Computed values

r2SCAN with a full core hole run on non-crystalline InGaZnO4 formed by cooling at 270 kelvin per picosecond, O atom (neighbours Ga at 1.85 Å (which has 4 O), Ga at 1.89 Å (4 O), In at 2.09 Å (5 O)), sample 6, generated by quenching, no defect introduced, smeared by 1 eV, energy axis anchored to the peak position measured for ZnO (remark: such values missed their lab check; a learned potential made the glass) finished: oxygen K-edge XAS onset (0.25 Mb cross-section threshold) = 532.45 eV, intensity-weighted mean energy of the O K-edge absorption (528–548 eV) = 538.85 eV, 1st peak energy in O K-XANES (of 3 peaks) = 534.6 eV, O K-edge absorption peak energy (2nd of 3 peaks) = 542.2 eV, hν at O K-edge XAS peak 3 of 3 = 544.0 eV